[HSE06 hybrid DFT] HfO2 (hafnia) (space group Pca2_1), Hf-site La next to a H interstitial defect, charge +1, spin 1/2, about C1 symmetry, nucleus: O with 3 Hf at 2.03 to 2.15 Å, 4.54 Å from the atom with the most spin (remark: a lower, rearranged state exists; the electron may be partly the host's own): ¹⁷O A-tensor eigenvalue of smallest magnitude = 0.47 MHz, oxygen-17 hyperfine interaction tensor eigenvalue with the middle absolute value = 0.58 MHz, principal component of A(¹⁷O) with the largest absolute value = -10.5 MHz, A_iso^core(¹⁷O) = 3.02 MHz
[HSE06 hybrid DFT] monoclinic zirconium dioxide (space group P2_1/c), Zr-site Y, charge 0, spin 1/2, about C1 symmetry, nucleus: O with 3 Zr at 2.05 to 2.16 Å, 2.7 Å from the atom with the most spin (remark: a lower, rearranged state exists): ¹⁷O A-tensor eigenvalue of smallest magnitude = 1.63 MHz, oxygen-17 hyperfine interaction tensor eigenvalue with the middle absolute value = 2.03 MHz, principal component of A(¹⁷O) with the largest absolute value = -11.5 MHz, A_iso^core(¹⁷O) = 3.62 MHz